Within ωB97M-V//r2SCAN+rVV10, the reaction O-[C3H9Si]* + SiH(NMe2)3 → O-SiH(NMe2)2* + [C3H9Si]NMe2 (SiH(NMe2)3 = tris(dimethylamino)silane) at a full inhibitor layer of (dimethylamino)trimethylsilane (bound by SiMe3(NMe2) + H* → SiC3H9* + C2H7N; 2.8 per nm²), less one molecule per cell, on amorphous SiO<sub>2</sub> with 4.1 OH/nm² (supercell area of 1.45 nm²) (remark: not checked against measurements; one patch of a glass that a learned potential made; the slab has a lower form) is found to have an E<sub>TS</sub> relative to the separated reactants of 1.41 eV, an activation energy E<sub>a</sub> referenced to the adsorbed state of 2.21 eV, an energy of the adsorbed products relative to the separated reactants of -0.41 eV and a ΔE<sub>rxn</sub> (separated reactants → separated products) of -0.03 eV.
Within r2SCAN+rVV10, the reaction [S]* + Ta(NMe2)5 → NMe2* + [S]Ta(NMe2)4* (Ta(NMe2)5 = pentakis(dimethylamido)tantalum) at a full inhibitor layer of butanethiol (bound by BuSH → C4H9* + S* + ½ H2; 2.7 per nm²), less one molecule per cell, on pristine W(110) (supercell area of 1.48 nm²) (remark: not checked against measurements; from a constrained structure, not a true saddle) is found to have an E<sub>TS</sub> relative to the separated reactants of -0.16 eV and an activation energy E<sub>a</sub> referenced to the adsorbed state of 1.07 eV.
Within optB88-vdW//r2SCAN+rVV10, the reaction RuCpEt(CO)2 → RuC9H10O2* (in which the surface's Si-N bond parts; RuCpEt(CO)2 = dicarbonyl(cyclopentadienyl)(ethyl)ruthenium) at a full inhibitor layer of acetylacetone (enol) (bound by Hacac + NH2* → C5H7O2* + NH3; 3.4 per nm²), less one molecule per cell, on amorphous Si3N4 with 4.3 NH2 and 4.3 NH per nm² (1.16 nm² cell) (remark: not checked against measurements; its edge-sharing tetrahedra may be unusually reactive; one patch of a glass that a learned potential made; the slab has a lower form) is found to have an E<sub>TS</sub> relative to the separated reactants of 1.10 eV, an activation energy E<sub>a</sub> referenced to the adsorbed state of 2.25 eV, a change in transition-state energy on inhibition, inhibited minus uninhibited, most favourable site on each surface of 0.87 eV and an energy of the adsorbed products relative to the separated reactants of 0.54 eV.